r2SCAN+rVV10 run on Cl3Er (space group C2/m, No. 12) finished: pressure coefficient of the mean refractive index = 43.55 10⁻³ per GPa, largest stress-optical coefficient = 11.7 per TPa, largest longitudinal-mode acousto-optic figure of merit = 39.91 10⁻¹⁵ s³/kg, maximum Brillouin figure of merit n⁷p²/(ρv) = 330.6 10⁻⁹ m² s/kg
DFT (r2SCAN) run on In2MoO6 (space group P321, No. 150) finished: pressure coefficient of the mean refractive index = -1.35 10⁻³ per GPa, largest stress-optical coefficient = 6.41 per TPa, largest longitudinal-mode acousto-optic figure of merit = 1.92 10⁻¹⁵ s³/kg, maximum Brillouin figure of merit n⁷p²/(ρv) = 45.9 10⁻⁹ m² s/kg
DFT (r2SCAN) run on Al4Cu12Ge3S20Si (space group P1, No. 1) finished: pressure coefficient of the mean refractive index = -10.41 10⁻³ per GPa, largest stress-optical coefficient = 37.07 per TPa, largest longitudinal-mode acousto-optic figure of merit = 47.10 10⁻¹⁵ s³/kg, maximum Brillouin figure of merit n⁷p²/(ρv) = 294.8 10⁻⁹ m² s/kg
r2SCAN+rVV10 run on Cs2SSeTe (space group Cc, No. 9) finished: pressure coefficient of the mean refractive index = 130.18 10⁻³ per GPa, largest stress-optical coefficient = 164.8 per TPa, largest longitudinal-mode acousto-optic figure of merit = 1453.46 10⁻¹⁵ s³/kg, maximum Brillouin figure of merit n⁷p²/(ρv) = 9528 10⁻⁹ m² s/kg
DFT (r2SCAN) run on rhombohedral KNbO3 (space group R3m) finished: pressure coefficient of the mean refractive index = 12.69 10⁻³ per GPa, largest longitudinal-mode acousto-optic figure of merit = 39.49 10⁻¹⁵ s³/kg, maximum Brillouin figure of merit n⁷p²/(ρv) = 1950.4 10⁻⁹ m² s/kg
DFT (r2SCAN) run on CuI4TlZn (space group I222, No. 23) finished: pressure coefficient of the mean refractive index = 87.20 10⁻³ per GPa, largest stress-optical coefficient = 50.23 per TPa, largest longitudinal-mode acousto-optic figure of merit = 232.23 10⁻¹⁵ s³/kg, maximum Brillouin figure of merit n⁷p²/(ρv) = 1552.8 10⁻⁹ m² s/kg
r2SCAN+rVV10 run on BaNb2O6 (space group R3m, No. 160) finished: pressure coefficient of the mean refractive index = 10.67 10⁻³ per GPa, largest longitudinal-mode acousto-optic figure of merit = 34.76 10⁻¹⁵ s³/kg, maximum Brillouin figure of merit n⁷p²/(ρv) = 1648 10⁻⁹ m² s/kg
r2SCAN+rVV10 run on B4O12Si3 (space group C2, No. 5) finished: pressure coefficient of the mean refractive index = 14.98 10⁻³ per GPa, largest stress-optical coefficient = 6.10 per TPa, largest longitudinal-mode acousto-optic figure of merit = 9.84 10⁻¹⁵ s³/kg, maximum Brillouin figure of merit n⁷p²/(ρv) = 171.7 10⁻⁹ m² s/kg
r2SCAN+rVV10 run on HfZr2TiO8 (space group P21) finished: pressure coefficient of the mean refractive index = 5.37 10⁻³ per GPa, largest stress-optical coefficient = 17.25 per TPa, largest longitudinal-mode acousto-optic figure of merit = 12.58 10⁻¹⁵ s³/kg, maximum Brillouin figure of merit n⁷p²/(ρv) = 943 10⁻⁹ m² s/kg
r2SCAN+rVV10 run on K2P7Tl (space group Cc, No. 9) finished: pressure coefficient of the mean refractive index = 136.11 10⁻³ per GPa, largest stress-optical coefficient = 131.3 per TPa, largest longitudinal-mode acousto-optic figure of merit = 439.16 10⁻¹⁵ s³/kg, maximum Brillouin figure of merit n⁷p²/(ρv) = 5109.6 10⁻⁹ m² s/kg
r2SCAN+rVV10 run on K4Tl8La4SeS11 (space group Pm) finished: pressure coefficient of the mean refractive index = 86.50 10⁻³ per GPa, largest longitudinal-mode acousto-optic figure of merit = 712.90 10⁻¹⁵ s³/kg, maximum Brillouin figure of merit n⁷p²/(ρv) = 3244.6 10⁻⁹ m² s/kg
r2SCAN+rVV10 run on InO3Sb (space group Pnma, No. 62) finished: pressure coefficient of the mean refractive index = 0.88 10⁻³ per GPa, largest stress-optical coefficient = 3.33 per TPa, largest longitudinal-mode acousto-optic figure of merit = 0.53 10⁻¹⁵ s³/kg, maximum Brillouin figure of merit n⁷p²/(ρv) = 39.0 10⁻⁹ m² s/kg